Computed values

Compound & Symmetry & Theory & Result \\
\hline
Ga$_2$CoSc$_3$ & Pnma, No. 62 & r²SCAN & g(E$_F$) 0.50 per eV per atom \\
C$_{34}$H$_{22}$F$_4$ & P$\bar{1}$, No. 2 & r2SCAN+rVV10 shifted to the HSE06 gap & n$_∞$ 1.89; ε$_∞$ 3.58; refractive index n (λ = 589 nm) 2.02; birefringence Δn at long wavelengths 0.422; birefringence (λ = 589 nm) 0.597; Abbe number 6.2 \\